First-principles data

Q: What does r²SCAN+rVV10 give for an isolated slab with 8 metal-atom layers built from bulk ferroelectric Pca21 HfO2 in the (011) orientation (polar axis ∥ c, 1 (3 O → 2 N)/37 Å² per face) (remark: not checked against measurements)?
A: The relative change in interlayer spacing from the bulk value for cation layers 7 and 8 (layer 1 at the positive face of the polarisation) is -7.6 %.

Task: estimate the r2SCAN result for the Σ9 (114)[1-10] symmetric tilt grain boundary in bcc W (remark: this method missed its lab check).
Answer: grain boundary energy 2.654 J/m^2 and V_exc per unit area 0.35 Å

Task: estimate the r²SCAN with HSE06 band edges result for a substitutional vanadium impurity at the Ga site in ZnInGaO4 [R3m] (remark: less sure for a partly filled d or f shell; the host's gap may be too narrow; this method missed its lab check).
Answer: transition level ε(2+/1+) measured from the VBM 1.70 eV, transition level ε(2+/1+) measured down from the CBM 1.33 eV, transition level ε(1+/0) measured from the VBM 2.66 eV and transition level ε(1+/0) measured down from the CBM 0.37 eV

Task: estimate the TASK result for an N vacancy near the interface of SiO2 on Si3N4 (4.6 Å into the amorphous Si3N4 from interface 1, at a site bonded to 3 Si) (remark: one site in one model; not converged with the cell's size; the same calculation in HSE06 missed its lab check).
Answer: trap energy ET − EV for the +1/0 transition, with respect to the a-Si3N4 valence band 2.09 eV